1. ZrTeO5 (No. 14): DFT (r2SCAN) formation energy from the elements -2.13 eV/atom
2. (0001) Ba2NiPt2 surface (No. 164): DFT (r2SCAN) work function 2.65 eV
3. Zr2N2Po (No. 11), temperature: 300, doping: 20: r2SCAN with spin-orbit coupling electron conductivity effective mass m*_c (n = 10²⁰ cm⁻³, T = 300 K) 0.59 m₀, power factor S²σ at optimal electron doping at 300 K for a relaxation time of 10 fs 14.9 μW/(cm K²), (S²σ)_max for electron doping along the highest-PF axis (CRTA, τ = 10 fs, T = 300 K) 24.7 μW/(cm K²), hole conductivity effective mass m*_c (p = 10²⁰ cm⁻³, T = 300 K) 0.33 m₀, maximum p-type power factor at 300 K (τ = 10 fs) 4.2 μW/(cm K²), maximum p-type power factor along the best axis at 300 K (τ = 10 fs) 7.0 μW/(cm K²)
4. (1 2 1) PdPtSe2 surface (No. 84): DFT (r2SCAN) surface energy γ 0.77 J/m^2